## WMo2C3 in No. 187, neutral W vacancy defect (v(W)), cell size N_atoms = 24
DFT (r2SCAN) results
average outward displacement of the defect's nearest neighbors: 0.089 angstrom
largest displacement of a host atom: 0.092 angstrom

## HfPtSi in No. 62, neutral Hf vacancy defect (v(Hf)), cell size N_atoms = 24
DFT-PBE results
average outward displacement of the defect's nearest neighbors: -0.029 angstrom
largest displacement of a host atom: 0.126 angstrom

## ScSi2TaO8 in No. 119, neutral Sc on the Ta site (Sc(Ta)), cell size N_atoms = 48
DFT-PBE results
average outward displacement of the defect's nearest neighbors: 0.101 angstrom
largest displacement of a host atom: 0.140 angstrom

## Cd3SSe2 in P-3m1, neutral Se-on-S antisite, 24-atom cell
DFT-PBEsol results
average outward displacement of the defect's nearest neighbors: 0.050 angstrom
largest displacement of a host atom: 0.050 angstrom

## Ga2AsSb in No. 156, neutral Ga on the As site (Ga(As)), cell size N_atoms = 36
DFT (r2SCAN) results
average outward displacement of the defect's nearest neighbors: -0.065 angstrom
largest displacement of a host atom: 0.077 angstrom

## Sc4In3N7 in C2/m, neutral In vacancy (site 2 of 2), 42-atom cell
DFT-PBEsol results
average outward displacement of the defect's nearest neighbors: 0.159 angstrom
largest displacement of a host atom: 0.162 angstrom

## La2NiZnO6 in No. 148, neutral Ni on the Zn site (Ni(Zn)), cell size N_atoms = 40
DFT-PBEsol results
average outward displacement of the defect's nearest neighbors: -0.093 angstrom
largest displacement of a host atom: 0.101 angstrom

## Ni2AuSn in Fm-3m, neutral Au vacancy, 32-atom cell
DFT-PBEsol results
average outward displacement of the defect's nearest neighbors: -0.050 angstrom
largest displacement of a host atom: 0.050 angstrom

## TaSi3C4 in No. 156, neutral Ta on the Si site (Ta(Si)) (site 1 of 3), cell size N_atoms = 32
DFT-PBE results
average outward displacement of the defect's nearest neighbors: 0.116 angstrom
largest displacement of a host atom: 0.125 angstrom

## Cd2HgSe3 in No. 156, neutral Cd on the Hg site (Cd(Hg)), cell size N_atoms = 24
DFT-PBEsol results
average outward displacement of the defect's nearest neighbors: -0.016 angstrom
largest displacement of a host atom: 0.016 angstrom

## PtTe in R-3m, neutral Pt-on-Te antisite, 28-atom cell
DFT-PBEsol results
average outward displacement of the defect's nearest neighbors: -0.247 angstrom
largest displacement of a host atom: 0.257 angstrom

## reidite (ZrSiO4) in No. 88, neutral Zr vacancy defect (v(Zr)), cell size N_atoms = 24
DFT-PBE results
average outward displacement of the defect's nearest neighbors: 0.146 angstrom
largest displacement of a host atom: 0.257 angstrom

## AuCuSb in No. 25, neutral Au on the Cu site (Au(Cu)) (12-fold site), cell size N_atoms = 24
DFT-PBEsol results
average outward displacement of the defect's nearest neighbors: 0.075 angstrom
largest displacement of a host atom: 0.370 angstrom

## TaNb3N4 in No. 5, neutral Ta vacancy defect (v(Ta)), cell size N_atoms = 32
DFT-PBEsol results
average outward displacement of the defect's nearest neighbors: 0.134 angstrom
largest displacement of a host atom: 0.171 angstrom

## MgIn2 in No. 12, neutral Mg vacancy defect (v(Mg)), cell size N_atoms = 27
DFT-PBEsol results
average outward displacement of the defect's nearest neighbors: -0.042 angstrom
largest displacement of a host atom: 0.055 angstrom

## GaAlP2 in No. 115, neutral Ga vacancy defect (v(Ga)), cell size N_atoms = 32
DFT-PBEsol results
average outward displacement of the defect's nearest neighbors: -0.113 angstrom
largest displacement of a host atom: 0.114 angstrom

## InGaAl2N4 in No. 111, neutral N on the Al site (N(Al)), cell size N_atoms = 32
DFT-PBE results
average outward displacement of the defect's nearest neighbors: 0.106 angstrom
largest displacement of a host atom: 0.378 angstrom

## In5P3As2 in No. 8, neutral P vacancy defect (v(P)) (site 2 of 2), cell size N_atoms = 30
DFT (r2SCAN) results
average outward displacement of the defect's nearest neighbors: -0.247 angstrom
largest displacement of a host atom: 0.345 angstrom

## rhombohedral Al4C3 in No. 166, neutral C vacancy defect (v(C)) (6-fold site), cell size N_atoms = 49
DFT-PBE results
average outward displacement of the defect's nearest neighbors: 0.040 angstrom
largest displacement of a host atom: 0.084 angstrom

## Hf2GeSiO8 in No. 82, neutral Hf vacancy defect (v(Hf)) (site 2 of 2), cell size N_atoms = 24
DFT-PBE results
average outward displacement of the defect's nearest neighbors: 0.202 angstrom
largest displacement of a host atom: 0.458 angstrom

## In2AlAs3 in No. 156, neutral As on the In site (As(In)) (site 2 of 2), cell size N_atoms = 24
DFT (r2SCAN) results
average outward displacement of the defect's nearest neighbors: 0.003 angstrom
largest displacement of a host atom: 0.066 angstrom

## AlBN2 in No. 156, neutral B vacancy defect (v(B)) (site 2 of 2), (0001) biaxial strain ε = -2% (indexed on the ordered crystal's axes), 32 atoms per cell
DFT-PBEsol results
average outward displacement of the defect's nearest neighbors: 0.208 angstrom
largest displacement of a host atom: 0.283 angstrom

## WMoSeTe3 in No. 8, neutral Se on the W site (Se(W)) (next to 3 Se and 3 Te), cell size N_atoms = 24
rev-vdW-DF2 results
average outward displacement of the defect's nearest neighbors: 0.211 angstrom
largest displacement of a host atom: 0.586 angstrom

## A15 Ti3Au, neutral Ti vacancy defect (v(Ti)), cell size N_atoms = 32
DFT (r2SCAN) results
average outward displacement of the defect's nearest neighbors: -0.022 angstrom
largest displacement of a host atom: 0.248 angstrom